First-principles data

At the DFT-r2SCAN level, FeYSi2(10-1) surface (P21/m, no. 11) (Y-terminated, with Fe beneath) shows a sphere-integrated magnetisation of the outermost iron atoms of 2.31 μ_B. According to r²SCAN+rVV10, C6H10Cu2N20(010) surface (P21/c, no. 14) (H-terminated, with NH2 beneath) has a sphere-integrated magnetisation of the outermost copper atoms of 0.55 μ_B. At the DFT-r2SCAN level, RhZnLa2O6(11-3) surface (P21/c, no. 14) (O-terminated, with 3 O beneath) shows a sphere-integrated magnetisation of the outermost rhodium atoms of 0.54 μ_B. According to DFT-r2SCAN, CoNd2BaS5(102) surface (I4/mcm, no. 140) (Nd-terminated, with S beneath) (remark: 4f moments left out) has a sphere-integrated magnetisation of the outermost cobalt atoms of 2.26 μ_B. According to r²SCAN+rVV10, the (201) surface of MnNbS5 (P21/m) (ending in half a plane of S over 2 S, half a plane of S and S) has a sphere-integrated magnetisation of the outermost manganese atoms of 3.01 μ_B. At the DFT-r2SCAN level, NiFe3(02-21) surface (R-3m, no. 166) (NiFe3-terminated, with NiFe3 beneath) shows a sphere-integrated magnetisation of the outermost iron atoms of 3.04 μ_B and a sphere-integrated magnetisation of the outermost nickel atoms of 0.90 μ_B. At the DFT-r2SCAN level, the (001) surface of MnCoGe (Pnma) (ending in Mn over Ge) shows a sphere-integrated magnetisation of the outermost manganese atoms of 3.89 μ_B and a sphere-integrated magnetisation of the outermost cobalt atoms of 1.49 μ_B. According to DFT-r2SCAN, the (111) surface of L12 TaCo3 (Pm-3m) (ending in TaCo3 over TaCo3) has a sphere-integrated magnetisation of the outermost cobalt atoms of 1.42 μ_B.